Calculated properties

[rev-vdW-DF2] reaction Mo(CH2CHCH2)Cp(CO)2* + H* → MoCp(CO)2* + CH3CHCH2* on Mo(321) (remark: the saddle is only one stage's, and another may be higher; a lower path, on which other bonds change too, may exist; the barrier may be far too high, as the path may not begin at the reactant's lowest pose; DFT didn't follow the whole path): d_TS(Mo-C), breaking bond = 2.49 Å, length of the forming C-H bond in the transition state = 1.55 Å, magnitude of the imaginary vibrational wavenumber at the saddle point, slab kept rigid = 827 cm⁻¹, total net Bader charge of the adsorbed species in the TS geometry = -2.48 e, zero-point energy correction to the forward activation energy = 0.11 eV